compound, symmetry, system, method, density of states within about 0.4 eV of the Fermi level [states/eV per atom]
ZrNb₂Si₂C₅, "P3m1, no. 156", "tin-on-carbon substitution (next to 4 Nb), 1-in-20 replacement", PBEsol, 0.268